We ran HISS on S replacing O near the interface of amorphous HfO2 on a single MoS2 layer (distance to interface 2 = 1.4 Å, in a-HfO2, Hf coordination number 3) (remark: one site in one model; includes a wider rearrangement of the stack; not converged with the cell's size; an unsure charge correction; its depth differs with its charge; the same calculation in HSE06 missed its lab check) and found that its trap energy above the valence band of 1L MoS2, +6/+4 transition is 0.20 eV.